First-principles data

TaFe4Zn in F-43m, Sc substituting for Ta, 1 in 4 / GAM / ΔE_sub: -0.02 eV